Compound, Symmetry, System, Method, Average displacement of first-nearest-neighbor atoms away from the defect site [Å], Largest displacement of a host atom [Å]
orthorhombic Ge5Si2C, #35, "neutral missing Ge atom (V_Ge) (site 3 of 3), 32-atom host supercell", r2SCAN, -0.348, 0.468